First-principles data

Within r2SCAN+rVV10, Cl2CsTl in R-3m, rhombohedral is found to have a nearest neighbours (Tl–Cl) of 3.22 Å and a nearest neighbours (Cs–Cl) of 3.42 Å.
Within r2SCAN+rVV10, germanium diiodide in R-3m, rhombohedral is found to have a nearest neighbours (Ge–I) of 3.00 Å.
LaMg2Sc in P4/mmm, tetragonal was studied in r2SCAN, where its nearest neighbours (Sc–Mg) equals 3.12 Å and its nearest neighbours (La–Mg) equals 3.48 Å.
Within r2SCAN, O6PaRa2Sr in C2/m, monoclinic is found to have a nearest neighbours (Pa–O) of 2.15 Å, a nearest neighbours (Sr–O) of 2.45 Å and a nearest neighbours (Ra–O) of 2.79 Å.
Within r2SCAN, Al2Y2Zn in C2/m, monoclinic is found to have a nearest neighbours (Zn–Al) of 2.56 Å and a nearest neighbours (Y–Al) of 3.06 Å.
Within r2SCAN+rVV10, Sn4TeSeS2 in P2/m is found to have a nearest neighbours (Sn–S) of 2.88 Å, a nearest neighbours (Sn–Se) of 3.03 Å and a nearest neighbours (Sn–Te) of 3.09 Å.
potassium tetrachlorogallate in Pnma, orthorhombic was studied in r2SCAN+rVV10, where its nearest neighbours (Ga–Cl) equals 2.18 Å and its nearest neighbours (K–Cl) equals 3.18 Å.
Be2F7K2Li in P-421m, tetragonal was studied in r2SCAN, where its nearest neighbours (Be–F) equals 1.52 Å, its nearest neighbours (Li–F) equals 1.88 Å and its nearest neighbours (K–F) equals 2.61 Å.
Within r2SCAN, Pd3S4Sm in Pm-3n, cubic is found to have a nearest neighbours (Pd–S) of 2.37 Å and a nearest neighbours (Sm–S) of 2.90 Å.
Within r2SCAN+rVV10, AuBr6CuK2 in I4/mmm, tetragonal is found to have a nearest neighbours (Cu–Br) of 2.33 Å, a nearest neighbours (Au–Br) of 2.50 Å and a nearest neighbours (K–Br) of 3.71 Å.
Ba2BiSbTe5 in Cmc21, orthorhombic was studied in r2SCAN+rVV10, where its nearest neighbours (Sb–Te) equals 2.89 Å, its nearest neighbours (Bi–Te) equals 3.06 Å and its nearest neighbours (Ba–Te) equals 3.42 Å.
Within r2SCAN, InNaO7P2 in P21/c, monoclinic is found to have a nearest neighbours (P–O) of 1.50 Å, a nearest neighbours (In–O) of 2.09 Å and a nearest neighbours (Na–O) of 2.43 Å.
Within r2SCAN, FeNiTa in Imma, orthorhombic is found to have a nearest neighbours (Fe–Fe) of 2.37 Å, a nearest neighbours (Ni–Ni) of 2.40 Å and a nearest neighbours (Ta–Ni) of 2.79 Å.
Within r2SCAN, Ni3Pd2Pt3 in Pmmm, orthorhombic is found to have a nearest neighbours (Ni–Pd) of 2.61 Å, a nearest neighbours (Ni–Pt) of 2.65 Å and a nearest neighbours (Pt–Pt) of 2.67 Å.
AlBaF7Mn in C2/c, monoclinic was studied in r2SCAN+U, where its nearest neighbours (Al–F) equals 1.79 Å, its nearest neighbours (Mn–F) equals 2.07 Å and its nearest neighbours (Ba–F) equals 2.68 Å.
Au2CaMg2 in I4/mmm, tetragonal was studied in r2SCAN, where its nearest neighbours (Mg–Au) equals 2.73 Å and its nearest neighbours (Ca–Au) equals 3.30 Å.